According to r2SCAN-D4//ωB97X-D3(BJ), gaseous InMe(NCO) (name: (isocyanato)(methyl)indium) (remark: not checked against measurements) has a vertical IP of 7.93 eV, an adiabatic ionization potential of 7.06 eV, a vertical first electron affinity of 1.64 eV, an adiabatic electron affinity (EA_a) of 2.09 eV and a VDE of the anion of 2.33 eV. According to RPBE//rev-vdW-DF2, Ni(CH2CHCH2)Cp adsorbed on Al/Ni-terminated NiAl(110) precovered with 12.8 Al per nm² (lateral cell area: 0.94 nm²) (remark: the same calculation in rev-vdW-DF2 missed its lab check on clean surfaces) has a formation energy (against Ni(CH2CHCH2)Cp(g)) of 0.03 eV.